Calculated properties

Si(111)–OH at 100% coverage of the Si atop sites, loss peak (mostly the O-H stretch of OH bonded to Si) in the infrared difference spectrum (after less before, reacting groups only, field normal to the surface, 20 cm-1 line width) of the step O-H* + HfCl4 → O-HfCl3* + HCl, in-plane cell area of 1.2 nm² | r2SCAN+rVV10 (remark: not checked against measurements; an idealized termination; the product may have lower forms) | IR intensity loss per cell (equivalent single line of the same peak height) 90 km/mol
(101)-oriented alpha-cristobalite SiO2 with 4.9 Q3 Si-OH surface sites per nm², loss peak (mostly the antisymmetric Si-O stretch of O bonded to two Si) in the infrared difference spectrum (after less before, reacting groups only, field normal to the surface, 20 cm-1 line width) of the step O-SiMe3* + ZrCp(NMe2)3 → O-Zr(C5H5)(NMe2)2* + SiMe3(NMe2) (earlier: SiMe3(NMe2) binds at O-H and loses NMe2 as HNMe2), in-plane cell area of 1.6 nm² | r2SCAN+rVV10 (remark: not checked against measurements; the product may have lower forms) | IR intensity loss per cell (equivalent single line of the same peak height) 300 km/mol
bare (0001)-oriented Ru, loss peak (mostly the symmetric C-H stretch of CH3 bonded to Si) in the infrared difference spectrum (after less before, reacting groups only, field normal to the surface, 20 cm-1 line width) of the step Cl* + SiMe3* → SiMe3Cl (earlier: SiMe3Cl dissociates at its bond to Cl), in-plane cell area of 1.0 nm² | r2SCAN+rVV10 (remark: not checked against measurements; the product may have lower forms) | IR intensity loss per cell (equivalent single line of the same peak height) 9.8 km/mol